Compound  Symmetry  Theory  Result
Cu2MgSiTe4  P-42m  r²SCAN+rVV10  density 5.23 g/cm³; energy above competing phases 57 meV/atom; cohesive energy 3.40 eV/atom
IOF3  P212121  r²SCAN+rVV10  density 4.48 g/cm³; energy above competing phases 6 meV/atom; cohesive energy 2.72 eV/atom
intermetallic MgIrSn  P4/nmm  r2SCAN  density 9.50 g/cm³; cohesive energy 4.42 eV/atom; states at Fermi level 0.387 per eV per atom
SrNb2S4  Imm2  r2SCAN  density 4.52 g/cm³